{"formula": "SnTi₄C₂", "sg": "R3̄m", "xc": "r2SCAN meta-GGA", "spectral position of the reflectivity minimum [nm]": 560, "reflectance at the dip minimum [%]": 40}
{"formula": "In3Se2", "sg": "Fdd2", "xc": "r2SCAN+rVV10", "spectral position of the reflectivity minimum [nm]": 490, "reflectance at the dip minimum [%]": 48}
{"formula": "Ni₄Pr₃Ge₄", "sg": "Immm", "xc": "r2SCAN meta-GGA", "spectral position of the reflectivity minimum [nm]": 480, "reflectance at the dip minimum [%]": 34}
{"formula": "Th₅NiSe₄", "sg": "I4/m", "xc": "r2SCAN+rVV10", "spectral position of the reflectivity minimum [nm]": 430, "reflectance at the dip minimum [%]": 27}
{"formula": "Zn₂Ir₃Ti₂", "sg": "C2/m", "xc": "r2SCAN meta-GGA", "spectral position of the reflectivity minimum [nm]": 510, "reflectance at the dip minimum [%]": 50}
{"formula": "AuAsTeO6", "sg": "P-31c", "xc": "r2SCAN meta-GGA", "spectral position of the reflectivity minimum [nm]": 450, "reflectance at the dip minimum [%]": 11}
{"formula": "Sc₄C₂Bi", "sg": "R3̄m", "xc": "r2SCAN meta-GGA", "spectral position of the reflectivity minimum [nm]": 440, "reflectance at the dip minimum [%]": 35}
{"formula": "In₂ZnSc", "sg": "Ama2", "xc": "r2SCAN meta-GGA", "spectral position of the reflectivity minimum [nm]": 410, "reflectance at the dip minimum [%]": 53}
{"formula": "AuRhHf₄", "sg": "P4/mmm", "xc": "r2SCAN meta-GGA", "spectral position of the reflectivity minimum [nm]": 440, "reflectance at the dip minimum [%]": 49}
{"formula": "VTi₃C₂As₂", "sg": "P3m1", "xc": "r2SCAN meta-GGA", "spectral position of the reflectivity minimum [nm]": 450, "reflectance at the dip minimum [%]": 42}
{"formula": "Ta6RhAu", "sg": "Pm-3", "xc": "r2SCAN meta-GGA", "spectral position of the reflectivity minimum [nm]": 650, "reflectance at the dip minimum [%]": 63}
{"formula": "AlZn₂BaSi", "sg": "I4mm", "xc": "r2SCAN meta-GGA", "spectral position of the reflectivity minimum [nm]": 670, "reflectance at the dip minimum [%]": 45}
{"formula": "Sr2NiRhZn6", "sg": "Fm-3m", "xc": "r2SCAN meta-GGA", "spectral position of the reflectivity minimum [nm]": 570, "reflectance at the dip minimum [%]": 35}
{"formula": "Sn₄Sc₃", "sg": "Cmcm", "xc": "r2SCAN meta-GGA", "spectral position of the reflectivity minimum [nm]": 550, "reflectance at the dip minimum [%]": 49}
{"formula": "Al₂Cu₄MgSc", "sg": "P4/mmm", "xc": "r2SCAN meta-GGA", "spectral position of the reflectivity minimum [nm]": 700, "reflectance at the dip minimum [%]": 61}
{"formula": "Y₈As₃TeSe₄", "sg": "R3̄m", "xc": "r2SCAN+rVV10", "spectral position of the reflectivity minimum [nm]": 610, "reflectance at the dip minimum [%]": 9}